DFT results

bilayer of α-In2Se3 (fourfold side down) on α-In2Se3 (fourfold side up) with its upper layer shifted 5/12 of the cell's long diagonal from AcBbA AbBcA stacking, at -4% biaxial strain, sites lettered from the bottom, anions in capitals, AcBbA BcCaB is at 1/3 by r2SCAN+rVV10 (remark: not checked against measurements; a layer's own planes slip at some shifts, so it may keep its form only by symmetry) → stacking energy relative to AcBbA BcCaB 7.43 meV per unit cell, interlayer distance between facing atomic planes 3.241 Å, change in electrostatic potential from the bottom vacuum to the top vacuum -2.6 mV